DFT results

## Ni₃GeSi [P6̄m2, no. 187], (112̄0) face, 7.6 Å film
r2SCAN results
average nearest-neighbor distance: 2.302 angstrom
film thickness t from the outermost nuclear positions: 6.014 angstrom
min. internuclear distance: 2.160 angstrom